{"formula": "m-hafnium dioxide", "case": "Sc_Hf-Sn_Hf associate, charge 0, spin 1/2, about C1 symmetry, nucleus: Sn with 7 O at 2.03 to 2.42 Å, part of the defect, 5.83 Å from the atom with the most spin", "xc": "DD-PBE0 on HSE06 geometries", "N↑ − N↓ in the atom's Voronoi cell [electrons]": 0.000}